Calculated properties

We ran DFT-LDA on PbSrK2Ge2O7 (P3) and found that its theoretical electronic band gap is 3.38 eV.